First-principles data

gallium dangling bond back-bonded to three arsenic atoms near the interface of Al2O3 with the (110) surface of In0.5Ga0.5As, 1.2 Å into the In0.5Ga0.5As from interface 1, the upper (110) face of In0.5Ga0.5As against Al2O3, total charge +1, reaction: Ga-H + H in a bond of the channel → bare Ga + H2 / HISS (remark: one path at one site in one model; the bonds that change differ from those named; the reactants have a lower arrangement; not checked against measurements) / energy of the initial configuration referenced to the lone neutral dangling bond, a free H2 molecule and a hole at the In0.5Ga0.5As VBM: -0.55 eV